Calculated properties

Formula, Case, Functional, Remark, Result
a-InGaZnO4 at a low density of 4.75 g/cm³, "In atom (bonded to 5 O; 3.93 Å from the defect) at interstitial H (charge +1; as a hydroxyl; nearest metals In at 2.7 Å, In at 2.8 Å, Zn at 2.9 Å, In at 3.2 Å and In at 3.6 Å)", r²SCAN, "such values missed their lab check, which had only other elements; a learned potential made the glass; includes a lasting rearrangement of the glass", indium-115 quadrupolar coupling C_Q 223 MHz; electric field gradient asymmetry parameter 0.86
a-InGaZnO (In:Ga:Zn = 4:2:3), "In atom (bonded to 4 O; to 5 O without the defect; 2.57 Å from the defect) at an O vacancy (charge +2; the missing O was bonded to 4 In; nearest metals In at 2.3 Å, In at 2.3 Å, In at 2.6 Å, In at 2.6 Å and In at 3.3 Å)", HSE06 on r²SCAN geometries, "such values missed their lab check, which had only other elements; a learned potential made the glass; the sign means little, as η is near 1", indium-115 quadrupolar coupling C_Q 199 MHz
a-InGaZnO (In:Ga:Zn = 10:1:1), "In atom (bonded to 6 O at 2.13 to 2.28 Å), quenched structure 3, no defects", r²SCAN with semicore states, "such values missed their lab check, which had only other elements; a learned potential made the glass", indium-115 quadrupolar coupling C_Q 97 MHz
amorphous In-Ga mixed oxide with a molar In-to-Ga ratio of 3:1, "In atom (bonded to 6 O; 2.88 Å from the defect) at interstitial H (charge -1; as a hydroxyl; nearest metals In at 2.4 Å, In at 2.5 Å, In at 2.6 Å, Ga at 2.9 Å and In at 2.9 Å)", LAK on r²SCAN geometries, "such values missed their lab check, which had only other elements; a learned potential made the glass; it may ionize in a larger cell; metals trap two of the electrons, and in HSE06 such forms are almost never as stable as charge +1", indium-115 quadrupolar coupling C_Q 120 MHz
non-crystalline In2O3, "In atom (bonded to 5 O; 2.69 Å from the defect) at interstitial H (charge +1; as a hydroxyl; nearest metals In at 2.6 Å, In at 2.7 Å, In at 2.8 Å, In at 2.9 Å and In at 3.1 Å)", LAK on r²SCAN geometries, "such values missed their lab check, which had only other elements; a learned potential made the glass; the sign means little, as η is near 1", indium-115 quadrupolar coupling C_Q 177 MHz
a-InGaZnO (In:Ga:Zn = 2:1:1), "In atom (bonded to 6 O at 2.05 to 2.51 Å), quenched structure 2, no defects", r²SCAN with semicore states, "such values missed their lab check, which had only other elements; a learned potential made the glass", indium-115 quadrupolar coupling C_Q 441 MHz
amorphous In-Ga-Zn oxide (In:Ga:Zn = 3:1:2), "In atom (bonded to 6 O at 2.06 to 2.42 Å), defect-free, quenched sample 1", LAK on r²SCAN geometries, "such values missed their lab check, which had only other elements; a learned potential made the glass", indium-115 quadrupolar coupling C_Q -228 MHz